At the vdW-DF level, ScB3N4 (P-6m2) shows a calculated VBM–CBM gap of 0.00 eV. At the GGA-PBEsol level, W2Ti4CN (P-3m1, trigonal) shows a density of electronic states g(E) within roughly 0.2 eV on either side of the Fermi level of 0.877 states/eV per atom.